Within r²SCAN, Sb at the S position in Zr<sub>5</sub>S<sub>2</sub>Se<sub>8</sub> in No. 2 (1 in 4) (remark: doubtful: it includes the strain energy of another functional's geometry) is found to have a ΔE<sub>sub</sub> of 3.14 eV.

CaYPd<sub>6</sub> in No. 187 was studied in r²SCAN, where its lattice parameter a equals 5.853 angstrom and its unit-cell edge length c equals 4.664 angstrom.

Within PBEsol+DMFT, inverse Heusler Mn<sub>2</sub>CoSi is found to have a maximum dynamically screened moment of a d shell in the paramagnetic state of 2.626 Bohr magnetons and a highest instantaneous on-site magnetic moment of the d electrons of 2.989 Bohr magnetons.

A neutral missing O atom (site 3 of 4) in Cs<sub>2</sub>Li<sub>2</sub>TiO<sub>4</sub> in No. 2 (36-atom cell) was studied in HSE, where its theoretical widest band gap in the vicinity of the Fermi level equals 3.009 eV and its theoretical energy gap between occupied and unoccupied states equals 2.214 eV.